First-principles data

With harmonic transition-state theory on optB88-vdW//rev-vdW-DF2, we obtain for *CH₃CH₂OH → *CH₃CHOH + *H over Ru(0001) (remark: the same calculation in rev-vdW-DF2 missed its lab check on barriers) a log10 kf(200 °C) in s⁻¹ of 5.6, a log10 kf(300 °C) in s⁻¹ of 6.8, a log10 kf(400 °C) in s⁻¹ of 7.6, a log10 of the reverse rate constant in s⁻¹ at 300 °C, per site at unit coverages of 6.1 and a log10 of the reactive sticking probability at 300 °C of -2.2.
Calculations on *PH₂ → *PH + *H over Mo(110) with harmonic transition-state theory on optB88-vdW//rev-vdW-DF2 (remark: the same calculation in rev-vdW-DF2 missed its lab check on barriers) yield a log10 kf(200 °C) in s⁻¹ of 13.0, a log10 kf(300 °C) in s⁻¹ of 13.0, a log10 kf(400 °C) in s⁻¹ of 13.0 and a log10 of the reverse rate constant in s⁻¹ at 300 °C, per site at unit coverages of 4.1.